BLYP predicts that ZrFeRhGa (space group #216) has a B_0 of 157 GPa.
PBEsol gives V2PdN (space group R-3m) a B_0 of 236 GPa.
PBEsol predicts that FrAu3S2 (space group #164) has a B_0 of 11 GPa.
PET-MAD-S 1.6 (machine-learned potential) gives In4Al3P4Sb3 (space group #160) a B_0 of 58 GPa.